DFT results

According to r2SCAN+rVV10, the reaction O-[C3H9Si]* + HfI4 → O-HfI3* + [C3H9Si]I at a full inhibitor layer of (dimethylamino)trimethylsilane (bound by SiMe3(NMe2) + H* → SiC3H9* + C2H7N; 2.8 per nm²), less one molecule per cell, on a-SiO2 (4.1 OH/nm²) (1.45 nm² supercell) (remark: an unconfirmed saddle; one patch of a glass that a learned potential made; the slab has a lower form) has a transition-state Bader charge of the reacting O atom of -1.53 e, a transition-state Bader charge of the reacting Si atom of 2.80 e, a transition-state Bader charge of the reacting Hf atom of 2.18 e and a transition-state Bader charge of the reacting I atom of -0.55 e.